Calculated properties

β-Si3N4(0001) with 6.0 OH and 6.0 NH per nm², reaction O-H* + Ru(acac)3 → O-Ru(acac)2* + Hacac (Ru(acac)3 = tris(acetylacetonato)ruthenium), 1.50 nm² cell, gas at 10 Pa
functional: transition-state theory on HSE06-D3(BJ)//r2SCAN+rVV10
remark: not checked against measurements; a lower, reacted state exists; the slab has a lower form
kB T² d ln k_des/dT for the gaseous product at 250 °C: 1.18 eV
decadic logarithm of the rate constant for release of the gaseous product from the surface in s⁻¹ at 250 °C: 7.8

amorphous SiO2 surface with an OH density of 4.1 nm⁻², reaction O-H* + MoCp2H2 → O-MoH(C5H5)2* + H2 (MoCp2H2 = bis(cyclopentadienyl)dihydridomolybdenum) at a full inhibitor layer of bis(dimethylamino)dimethylsilane (bound by SiMe2(NMe2)2 + H* → SiC4H12N* + C2H7N; 2.1 per nm²), less one molecule per cell,, 1.45 nm² supercell, gas pressure 10 Pa
functional: transition-state theory on HSE06-D3(BJ)//r2SCAN+rVV10
remark: not checked against measurements; one patch of a glass that a learned potential made; the reference layer relaxed to a lower form; the slab has a lower form; with estimated vibrations
kB T² d ln k_des/dT for the gaseous product at 250 °C: 0.00 eV
decadic logarithm of the rate constant for release of the gaseous product from the surface in s⁻¹ at 250 °C: 12.3